one Ti atom on free-standing monolayer 1H-WSe2 with a vacancy of one W and three of its Se neighbours (cut from the upper face), where it lands from above by r2SCAN+rVV10 (remark: this method missed its lab check) => height relative to the layer mid-plane (negative below) 0.12 Å
gas-phase negative ion formation via e⁻ + RhF₃ → RhF₂⁻ + F by ωB97M-V//ωB97X-D3(BJ) (remark: not checked against measurements) => 0 K thermochemical threshold energy -0.11 eV